Simulation summary

| crystal | space group | functional | density of states within about 0.4 eV of the Fermi energy [states/eV per atom] |
|---|---|---|---|
| PdAu6Al | Fmmm, #69 | DFT (PBEsol) | 0.329 |